First-principles data

* α-cristobalite SiO2(101) with a single-silanol density of 4.9 nm⁻², band of the bend of OH bonded to Si (the higher in wavenumber of 2 such; one mode per cell) at the reacting site after the step O-SiH3* + H2O → O-SiH2(OH)* + H2 (earlier: SiH3(NiPr2) binds at O-H and loses NiPr2 as HNiPr2), 1.6 nm² surface cell: rev-vdW-DF2 (remark: such values missed their lab check in r2SCAN+rVV10; the product may have lower forms) harmonic frequency 1083 cm⁻¹
* InGaZnO4 in the amorphous phase, O atom (bonded to 2 In and 2 Ga; 2.86 Å from the defect) (the higher in coupling of 2 such) at an O vacancy holding one H (charge -1; as H on metal; the missing O was bonded to 3 In and 1 Zn; nearest metals Zn at 1.5 Å, Zn at 1.7 Å, Zn at 1.8 Å, Zn at 2.4 Å and Zn at 3.2 Å): LAK on r2SCAN geometries (remark: such values missed their lab check; a learned potential made the glass; metals trap two of the electrons, and in HSE06 such forms are almost never as stable as charge +1; includes a lasting rearrangement of the glass) ¹⁷O C_Q 2.14 MHz
* gas-phase dissociation GeMe3(NSi2H6) → GeMe2(NSi2H6) + CH3: ωB97M-V//ωB97X-D3(BJ) (remark: not checked against measurements) bond dissociation energy (BDE) at 0 K 3.42 eV
* second intermediate in Sn–O bond cleavage of Sn(OH)3-OSn(OH)3 (SnO2 cluster model) by H2SO4 in water, 3 further explicit waters, etchant at 1 mol/L, its parts already together, a path on which the metal first binds the new group; at this point: with the bond whole and a new group other than water on the metal: B3LYP-D4/C-PCM length of the Sn–O bond to the leaving group 2.579 angstrom
* reaction CHC(O)CHCO* + O* → CC(O)CHCO* + OH* on the Ru(10-11) surface: harmonic transition-state theory on rev-vdW-DF2 (remark: this method missed its lab check on barriers) log10 of the forward rate coefficient in s⁻¹ per surface site at 200 °C, for unit coverages of the reactants -2.8, log10 of the forward rate coefficient in s⁻¹ per surface site at 300 °C, for unit coverages of the reactants 0.0, log10 of the forward rate coefficient in s⁻¹ per surface site at 400 °C, for unit coverages of the reactants 1.9, base-10 logarithm of the per-site reverse rate constant in s⁻¹ at 300 °C and unit coverages 1.4
* gaseous RhH(SiHCl2)(acac)(cod), acac: acetylacetonate, cod: 1,5-cyclooctadiene: ωB97X-D3(BJ) molecular dipole moment 5.35 D
* gaseous Fe(CO)4(CNMe)⁺, doublet, cation of: tetracarbonyl(methyl isocyanide)iron: ωB97X-D3(BJ) q_Hirshfeld(Fe) 0.06 e, minimum Hirshfeld charge on a single CO ligand 0.13 e, highest q_Hirshfeld among the carbonyl ligands 0.16 e, Hirshfeld charge on the methyl isocyanide ligand 0.34 e, integrated spin density on the Fe atom (Hirshfeld partitioning) 0.88, minimum Hirshfeld spin population on a single CO ligand 0.01
* isolated O⁰–Ge⁰ atom pair, lowest state found, head-on (180° c.m. scattering), c.m. energies: scalar-relativistic ωB97M-V (remark: not checked against measurements) internuclear separation at closest approach for E = 1 eV 1.241 angstrom, internuclear separation at closest approach for E = 3 eV 1.211 angstrom, internuclear separation at closest approach for E = 10 eV 1.132 angstrom, internuclear separation at closest approach for E = 30 eV 1.005 angstrom, internuclear separation at closest approach for E = 100 eV 0.806 angstrom, internuclear separation at closest approach for E = 300 eV 0.591 angstrom
* gaseous SiH(NiPr2), name: (diisopropylamido)hydridosilicon: B2GP-PLYP-D3(BJ)//ωB97X-D3(BJ) (remark: not checked against measurements) first vertical ionization energy 8.07 eV, adiabatic IE 7.58 eV
* the gas-phase ion-pair formation e⁻ + SnH3(CF3) → SnH2(CF3)⁺ + H⁻ + e⁻: B2GP-PLYP-D3(BJ)//ωB97X-D3(BJ) (remark: not checked against measurements) thermodynamic threshold (T = 0 K) 10.64 eV
* tetragonal (P42/nmc) ZrO2 with Ti on 6.25% of the cation sites, clamped to the polar phase's (001) plane at -1% biaxial strain, in its own lowest orientation, one quasi-random Zr30Ti2O64 cell: HSE06 on r2SCAN+rVV10 geometries (remark: the same calculation in r2SCAN+rVV10 missed its lab check) relative energy (polar Pca2_1 film = 0) 19.6 meV per formula unit
* D8m pentamolybdenum trisilicide, after r2SCAN structural relaxation: HSE06 + Boltzmann transport with a constant mean free path (remark: not checked against measurements) orbital MR (B ⊥ I, Bλ = 100 T nm, three-axis average) 2.0 %, orbital MR (B ⊥ I, Bλ = 1000 T nm, three-axis average) 49 %, orbital contribution to the longitudinal magnetoresistance at Bλ = 100 T nm, averaged over x, y and z 0.94 %, orbital contribution to the longitudinal magnetoresistance at Bλ = 1000 T nm, averaged over x, y and z 14 %
* reactant complex of the gas-phase reaction Si(CH3)3(N(CH3)2) + Si(OH)(OSiH3)3 → Si(CH3)3(OSi(OSiH3)3) + HN(CH3)2, singlet; second reactant: a molecular model of a lone silanol; surface modeled: silica: PBE0-D3(BJ)//ωB97X-D3(BJ) (remark: not checked against measurements) H − H(separated reactants) at 298 K -55.3 kJ mol⁻¹
* ring cleavage of surface-bound cyclo[CCHCH(O)CHCH] to give the open-chain species CHCH(O)CHCHC* on W(110): rev-vdW-DF2 breaking C–C bond length in the transition state 2.18 angstrom, TS imaginary mode frequency with a frozen slab (absolute value) 191 cm⁻¹, Bader charge on the adsorbate in the transition state (net) -2.09 e, zero-point energy contribution to the forward activation barrier -0.04 eV
* Al(CH3)2Cl adsorbed on the Al/Ni-terminated (110) surface of NiAl precovered with Al at 12.8 nm⁻², supercell area of 0.94 nm²: optB88-vdW//rev-vdW-DF2 (remark: the same calculation in rev-vdW-DF2 missed its lab check on clean surfaces) adsorption energy (negative values indicate binding) -1.27 eV, adsorption energy relative to that on the clean surface (positive = destabilized) -0.06 eV
* the reaction MoCpN(CO)* → MoCp(CO)* + N* on Mo(110): harmonic transition-state theory on r2SCAN+rVV10//rev-vdW-DF2 (remark: the same calculation in rev-vdW-DF2 missed its lab check on barriers; close to its periodic image, so may depend on the cell's size) base-10 logarithm of the per-site reverse rate constant in s⁻¹ at 300 °C and unit coverages 9.2